Simulation summary

With PBEsol on HSE06 geometries, we obtain for a Cu interstitial defect (Cu_i) in α-quartz silicon(IV) oxide (charge state 0, total spin 1/2, approximate point group C2) (remark: this charge is never the stable one) a spin population summed over all Cu atoms of 0.36 electrons, a spin population summed over all O atoms of 0.48 electrons and a spin population summed over all Si atoms of 0.17 electrons.
Calculations on the (110) 180° domain wall in tetragonal PbTiO3 (held at its room-temperature lattice) with PBEsol (remark: not checked against measurements) yield a DW energy of 156.4 mJ/m², a barrier to domain-wall propagation by one step, whole wall moving together of 70.4 mJ/m² and a polarization change across the domain wall of 183.8 μC/cm².